Computed values

We ran rev-vdW-DF2 on the band of the torsion of OH bonded to Si (mixed with the motion of the slab's own bonds; the lower in wavenumber of 2 such; one mode per cell) at the reacting site after the step O-H* + SiMe3(NC4H8) → O-SiMe2(NC4H8)* + CH4 on OH-terminated amorphous SiO2 (4.1 OH nm⁻²) (lateral cell size 1.5 nm²) (remark: not checked against measurements; one small patch, and a learned potential made the glass; the product may have lower forms; less sure, as it couples to atoms that were held) and found that its infrared intensity (per cell, field normal to the surface) is 0.8 km/mol.

We ran r2SCAN+rVV10 on the band of the Si-H stretch of SiH bonded to three Si (the lower in wavenumber of 2 such; one mode per cell) at the reacting site after the step SiH3CH3(g) → SiH3* + CH3* (at two bonded surface atoms (bare Si and bare Si)) on otherwise H-covered Si(110) (1.3 nm² cell) (remark: not checked against measurements; the product may have lower forms) and found that its infrared intensity (per cell, field normal to the surface) is 7.0 km/mol.